Simulation summary

r2SCAN run on (101)-oriented tetragonal Fe₆CoSi surface (P4/mmm, #123), terminated by a half layer of Fe over CoSi finished: E_vac − E_F = 4.3 eV
r2SCAN with HSE06 band edges run on monoclinic Bi₃In₅S₁₂ (C2/m, #12), nitrogen on the sulfur site (NS), crystallographic site 4i, (x, y, z) = (0.19, 0, 0.35) finished: (3+/-) charge transition level above the VBM = 0.86 eV, (3+/-) charge transition level below the CBM = 1.23 eV
r2SCAN+rVV10 run on beta-arsenic telluride, neutral arsenic vacancy defect (VAs), As-rich finished: E_f = 0.7 eV
r2SCAN run on TbRhO3 (Pnma), (010) surface, ending in half a plane of Rh over O (remark: 4f levels left out) finished: energy of occupied surface states above the valence band maximum = 0.11 eV, energy of the lowest unoccupied surface state below the CBM = 0.32 eV, scalar surface stress ½ Tr f (positive if tensile) = 0.5 N/m
HSE06 run on m-hafnium oxide, sulfur on the oxygen site next to an oxygen interstitial (S_O–Oᵢ) (remark: S_O–O_i(+4) has rearranged away from the named sites) finished: metastable (5+/4+) charge transition level above the VBM = 0.05 eV, metastable (5+/4+) charge transition level below the CBM = 5.64 eV, metastable (4+/3+) charge transition level above the VBM = 1.99 eV, metastable (4+/3+) charge transition level below the CBM = 3.69 eV
r2SCAN run on Ru2TiGe (Fm-3m), (100) surface, ending in half a plane of Ru over TiGe finished: scalar surface stress ½ Tr f (positive if tensile) = 2.9 N/m
r2SCAN+rVV10 with HSE06 band edges run on rhombohedral ZnInAsTe (R3m, #160), antisite tellurium on the arsenic sublattice (TeAs) finished: (+/0) charge transition level above the VBM = 1.01 eV, (+/0) charge transition level below the CBM = 0.01 eV
r2SCAN+rVV10 with HSE06 band edges run on chalcopyrite ZnSiSb₂, silicon interstitial (Siᵢ) finished: (-/2-) charge transition level above the VBM = 0.80 eV, (-/2-) charge transition level below the CBM = 0.38 eV